Calculated properties

A Zn atom (bonded to 5 O; to 6 O without the defect; 3.68 Å from the defect) at interstitial H (charge -1; as H on metal; nearest metals Zn at 1.7 Å, Zn at 1.7 Å, Ga at 2.6 Å, Ga at 3.0 Å and Zn at 3.4 Å) in non-crystalline Ga-Zn oxide of metal composition Ga:Zn = 1:1 was studied in DFT-r2SCAN (remark: such values missed their lab check; a learned potential made the glass; the structure isn't a minimum in HSE06; usually not the lowest form at this charge), where its quadrupole coupling C_Q of ⁶⁷Zn equals -31.2 MHz and its field-gradient asymmetry η equals 0.43.